Simulation summary

| formula | symmetry | case | method | remark | surface energy per unit area [J/m2] |
|---|---|---|---|---|---|
| CoPtNi3 | I4mm | (110) surface, 5.5 Å film | MACE-MPA-0 (machine-learned potential) | - | 2.18 |
| rhombohedral CoNiAl6(11-20) | R3m | 6.9 Å thick film | BEEF-vdW | doubtful: it includes the strain energy of another functional's geometry | 1.28 |
| monoclinic Zr6C5O(010) | C2/m | 14.8 Å thick film | DFT-r2SCAN | - | 3.93 |
| orthorhombic Ca2Pt2Ge(100) | Fdd2 | 4.9 Å thick film | MACE-MPA-0 (machine-learned potential) | - | 0.98 |